BiGaO6W [P312] by HSE06 hybrid DFT → density 8.104 g/cc, lattice parameter along the a axis 5.155 Å, lattice constant c 4.974 Å
NiO6Sr2Ta [Fm-3m] by r2SCAN meta-GGA → density 7.037 g/cc, mean nearest-neighbor separation 2.116 Å, lattice parameter along the a axis 7.842 Å, ⟨d_NN⟩ (Ni site, 6-fold coordination) 1.948 Å
SiC2N4 [Pn-3m], +3% biaxial strain in the (001) plane by HSE06 hybrid DFT → density 1.245 g/cc, mean nearest-neighbor separation 1.267 Å, d_min(C–first shell) 1.199 Å, longest C–X distance (X = first-shell neighbor) 1.199 Å, strain along the (001) plane normal -6.909 %
CPb6Si3 [I-4m2] by r2SCAN meta-GGA → density 7.871 g/cc, mean nearest-neighbor separation 2.572 Å, lattice parameter along the a axis 3.610 Å, lattice constant c 43.36 Å, ⟨d_NN⟩ (Pb site, 4-fold coordination) 3.116 Å
alpha-AlF3 by DFT (PBEsol) → density 3.104 g/cc, mean nearest-neighbor separation 1.810 Å, lattice parameter along the a axis 4.986 Å, lattice constant c 12.52 Å, ⟨d_NN⟩ (Al site, 6-fold coordination) 1.810 Å [observed: density 3.07 g/cm³ (288 to 298 K), a = 4.925, c = 12.448 Å (VF3 type)]
Cd2K2PbTe4 [C2/m] by HSE06 hybrid DFT → density 5.199 g/cc, mean nearest-neighbor separation 3.051 Å, lattice parameter along the a axis 17.29 Å, unit-cell edge length b 4.630 Å, lattice constant c 8.648 Å, lattice parameter β (conventional cell) 109.7 degrees
CoCuIrNb [F-43m] by DFT (PBEsol) → density 12.67 g/cc, mean nearest-neighbor separation 2.589 Å, lattice parameter along the a axis 5.979 Å, ⟨d_NN⟩ (Nb site, 8-fold coordination) 2.589 Å
Co4Fe4Pt [I4/mmm] by DFT (PBEsol) → density 10.62 g/cc, mean nearest-neighbor separation 2.443 Å, lattice parameter along the a axis 7.585 Å, lattice constant c 3.556 Å, ⟨d_NN⟩ (Fe site, 12-fold coordination) 2.534 Å
VPd2Au [Cmcm] by r2SCAN meta-GGA (remark: not the ground state) → density 12.52 g/cc, mean nearest-neighbor separation 2.729 Å, lattice parameter along the a axis 5.601 Å, unit-cell edge length b 9.545 Å, lattice constant c 4.571 Å, minimum distance from Au to any other atom 2.743 Å
La4MgSr [P4/mmm] by DFT (PBEsol) → density 5.258 g/cc, mean nearest-neighbor separation 3.521 Å, lattice parameter along the a axis 3.730 Å, lattice constant c 15.15 Å, ⟨d_NN⟩ (La site, 13-fold coordination) 3.729 Å
CuIn2S4Ti [Amm2] by DFT (PBEsol) → density 4.290 g/cc, mean nearest-neighbor separation 2.373 Å, lattice parameter along the a axis 3.840 Å, unit-cell edge length b 7.427 Å, lattice constant c 12.74 Å, ⟨d_NN⟩ (Ti site, 4-fold coordination) 2.268 Å
Cr6IrRh [Pm-3], (001) in-plane biaxial strain of -1% by r2SCAN meta-GGA → density 10.51 g/cc, mean nearest-neighbor separation 2.336 Å, d_min(Ir–first shell) 2.552 Å, longest Ir–X distance (X = first-shell neighbor) 2.578 Å, strain along the (001) plane normal 0.840 %